Calculated properties

[Cu(Me-amd)]2/(CH3)3CNH2 thermal ALD of Cu on Cu(111) (doses: 10 Pa for 2 s then 100 Pa for 10 s, with 5 s purges, Me-amd: N,N'-dimethylacetamidinate) was studied in a mean-field microkinetic model on optB88-vdW//rev-vdW-DF2 (worse than guessing on published processes) (remark: this model missed its lab check; the precursor already loosens a ligand as it lands; the model has no sink for the precursor's carbon, so any that stays limits growth; unlimited, CVD-like growth from an endless supply of gas; not yet steady), where its net Cu growth per cycle (200 °C) equals 30 atoms/nm².